DFT results

With DFT-HSE06, we obtain for the Mg$_\text{Hf}$-Ta$_\text{Hf}$ complex in baddeleyite-type HfO$_{2}$ (charge 0, spin 1/2, about C1 symmetry, nucleus: Ta with 7 O at 1.88 to 2.27 Å, part of the defect, 3.72 Å from the atom with the most spin) (remark: this charge is never the stable one) a net spin on the atom (in its Voronoi cell) of -0.001 electrons, a net s spin on the atom (in its PAW sphere) of -0.001 electrons and a net d spin on the atom (in its PAW sphere) of -0.001 electrons. With DFT-HSE06, we obtain for the Mg$_\text{Si}$-Ti$_\text{Si}$ complex in 4H-SiC (4H polytype, charge -1, spin 1/2, on the quasi-cubic site of Si and the quasi-cubic site of Si, about C1 symmetry, nucleus: Si with 4 C at 1.85 to 1.89 Å, 1.85 Å from the atom with the most spin, mean of 2 alike) a net spin on the atom (in its Voronoi cell) of 0.004 electrons, a net s spin on the atom (in its PAW sphere) of -0.003 electrons, a net p spin on the atom (in its PAW sphere) of -0.007 electrons and a net d spin on the atom (in its PAW sphere) of 0.010 electrons.